Simulation summary

Sr2AgSn [P4/mmm]; r2SCAN; electric field gradient Vzz at Sn -20.8 ×10²¹ V/m²; EFG asymmetry (Sn) 0.00
hexagonal YIr6Ge4 [No. 187]; r2SCAN; electric field gradient Vzz at Y -4.51 ×10²¹ V/m²; EFG asymmetry (Y) 0.00